DFT results

Q: What does DFT-r2SCAN give for GaPtTi2 (I4/mmm)?
A: The compression modulus is 161 GPa.

Q: What does DFT-PBEsol give for Y4Ge3 (I-43d)?
A: The compression modulus is 73 GPa.

Task: estimate the DFT-r2SCAN result for AgMgCe (P-62m).
Answer: compression modulus 50 GPa

Q: What does DFT-r2SCAN give for VAl2 (I41/amd)?
A: The compression modulus is 135 GPa.

Task: estimate the r²SCAN+rVV10 result for Sr3In8Sn3 (Immm).
Answer: compression modulus 44 GPa

Q: What does DFT-r2SCAN give for Pb2GeO4 (P42/mbc)?
A: The compression modulus is 74 GPa.

Task: estimate the DFT-r2SCAN result for Tl3Mg5 (Cmmm).
Answer: compression modulus 41 GPa

Task: estimate the DFT-r2SCAN result for GeSiS3 (P21/c).
Answer: compression modulus 14 GPa

Q: What does r²SCAN+U give for orthorhombic TiLaO3?
A: The compression modulus is 168 GPa.

Task: estimate the DFT-r2SCAN result for GeSeS (P21/c).
Answer: compression modulus 12 GPa

Q: What does DFT-r2SCAN give for U2Y3O10 (C2/m)?
A: The compression modulus is 193 GPa.

Task: estimate the r²SCAN+D4 result for ordered Hf0.5Zr0.5Se0.5S2.5 (Pm).
Answer: compression modulus 38 GPa

Task: estimate the r²SCAN+U+rVV10 result for wolframite-type MoMnO4 (P2/c).
Answer: compression modulus 136 GPa

Q: What does DFT-r2SCAN give for ZrCaAs2 (R-3m)?
A: The compression modulus is 77 GPa.

Q: What does r²SCAN+rVV10 give for Pr3SnTe2 (C2/c)?
A: The compression modulus is 58 GPa.

Q: What does DFT-r2SCAN give for AlFeZr (Amm2)?
A: The compression modulus is 123 GPa.

Q: What does DFT-r2SCAN give for Cu3AsSe4 (I-42m)?
A: The compression modulus is 69 GPa.

Q: What does DFT-r2SCAN give for Hf4SiN2 (Cmcm)?
A: The compression modulus is 201 GPa.

Task: estimate the DFT-r2SCAN result for Tb3P2S (Immm).
Answer: compression modulus 95 GPa

Task: estimate the DFT-r2SCAN result for ZrHfP (Pnma).
Answer: compression modulus 136 GPa

Task: estimate the r²SCAN+U result for double perovskite ReMnCa2O6.
Answer: compression modulus 141 GPa

Q: What does DFT-r2SCAN give for Li2BaPt (R3m)?
A: The compression modulus is 32 GPa.

Task: estimate the DFT-r2SCAN result for Zn16RhLa2 (R3m).
Answer: compression modulus 90 GPa

Task: estimate the DFT-r2SCAN result for Y3P2Se (C2/m).
Answer: compression modulus 88 GPa

Q: What does DFT-r2SCAN give for Hf4Ca4O11 (Pm)?
A: The compression modulus is 148 GPa.

Task: estimate the r²SCAN+U+rVV10 result for Mn3Se4O12 (P-1).
Answer: compression modulus 29 GPa

Q: What does r²SCAN+rVV10 give for Zn5Se4S (P3m1)?
A: The compression modulus is 70 GPa.

Task: estimate the DFT-r2SCAN result for SnAs4O12 (Pbcn).
Answer: compression modulus 15 GPa

Task: estimate the r²SCAN+rVV10 result for Rb2CuBr5 (P4/mmm).
Answer: compression modulus 17 GPa

Q: What does DFT-r2SCAN give for MAX-phase GaZr2C?
A: The compression modulus is 137 GPa.

Task: estimate the r²SCAN+U result for O3-CoNaO2.
Answer: compression modulus 159 GPa

Task: estimate the r²SCAN+rVV10 result for Sn4BiTe3 (I4/mmm).
Answer: compression modulus 48 GPa